compound	space group	system	theory	remark	ΔE relative to the B1 phase [meV atom⁻¹]
hexagonal germanium monotelluride (GeTe)	P6_3/mmc, No. 194	-	DFT-LDA	-	66.57
GeSe	Ibam	-	PET-OMAD-S (machine-learned potential)	doubtful: it includes the strain energy of another functional's geometry	91.55
cinnabar-type cadmium(II) telluride	-	-	MACE-MPA-0 (machine-learned potential)	-	-74.27
hexagonal hafnium mononitride (HfN)	P6_3/mmc, No. 194	-	DFT-LDA	doubtful: it includes the strain energy of another functional's geometry	32.46
GeSb	F-43m	-	DFT (r2SCAN)	doubtful: it includes the strain energy of another functional's geometry	158.0
zinc-blende zirconium monocarbide	-	-	WC	doubtful: it includes the strain energy of another functional's geometry	691.4
WC-type vanadium mononitride	-	-	PET-OMat-S (machine-learned potential)	-	-194.0
B4 magnesium sulphide	-	started as wurtzite	TPSS	doubtful: it includes the strain energy of another functional's geometry	66.99